Calculated properties

Task: estimate the PBE+U result for tetragonal K2Y2V3O10 in I4/mmm.
Answer: net magnetic moment μ 0.2 μB/atom

Task: estimate the GFN1-xTB (tight binding) result for cubic Ti4C3N in Pm-3m (+3% strain along the [001] axis, no transverse cell relaxation) (remark: without LO-TO splitting).
Answer: maximum zone-center phonon frequency (no LO-TO splitting) 529 cm^-1

Task: estimate the DFT-PBE result for tetragonal FeCo2CSn in P4/mmm.
Answer: volume per atom 11 A^3/atom

Q: What does rev-vdW-DF2 give for CuSn3O4 in P4mm (+3% biaxial strain in the (001) plane, other dimensions held)?
A: The near-Fermi-level density of states (DOS, window half-width ≈ 0.2 eV) is 0.262 states/eV per atom, the elastic strain energy is 17.54 meV atom⁻¹ and the avg. in-plane stress (+ = tension) is 5.440 GPa.